a t-phase (P42/nmc) Hf0.5Zr0.5O2(100) capacitor with shorted top and bottom Mo(110) electrodes (8 cation planes thick, ordered alloy, clamped to the polar phase's lattice, pseudocubic indices, fourfold axis in the plane along the polar phase's long axis, bcc Mo strained to fit the film, abrupt single-domain model, at the wider of its two interfaces) was studied in r2SCAN+rVV10 (remark: not checked against measurements), where its areal density of contacts between oxygen in the film and molybdenum in the electrode equals 16.4 per nm², its minimum distance between O in the film and Mo in the electrode equals 2.10 Å, its mean interfacial bond length between film O and electrode Mo equals 2.17 Å, its areal density of contacts between zirconium in the film and molybdenum in the electrode equals 15.1 per nm², its minimum distance between Zr in the film and Mo in the electrode equals 2.85 Å and its mean interfacial bond length between film Zr and electrode Mo equals 3.34 Å.